First-principles data

When Zr₂Fe₃Si in No. 194 is calculated with r2SCAN meta-GGA, the formation energy is -0.46 eV/atom.
When FeSiB in No. 63 is calculated with r2SCAN meta-GGA, the formation energy is 0.06 eV/atom.
We ran r²SCAN+U on DyVO₃ in No. 62 and found that its formation energy is -3.32 eV/atom.
When Ge2SeS in P21/m is calculated with r²SCAN+rVV10, the formation energy is -0.24 eV/atom.
We ran r²SCAN+U on CaCu2V2O8 in P21/c and found that its formation energy is -2.10 eV/atom.
We ran r²SCAN+U on V₃O₇ in No. 15 and found that its formation energy is -2.35 eV/atom. Measurements on it find a formation enthalpy of -2.4127 eV/atom (298 K).
We ran r2SCAN meta-GGA on Fe₅Pd₇ in No. 12 and found that its formation energy is -0.11 eV/atom.
When Sc₄In₂O₉ in No. 147 is calculated with r2SCAN meta-GGA, the formation energy is -3.17 eV/atom.
When Ba(OCN)I in No. 62 is calculated with r2SCAN meta-GGA, the formation energy is -1.54 eV/atom.
When AuInO₂ in No. 194 is calculated with r2SCAN meta-GGA, the formation energy is -1.17 eV/atom.
When CdGa₄As₄S in No. 160 is calculated with r2SCAN meta-GGA, the formation energy is -0.52 eV/atom.
We ran r2SCAN meta-GGA on CaNd2Ta2N6 in I4/mmm and found that its formation energy is -1.50 eV/atom.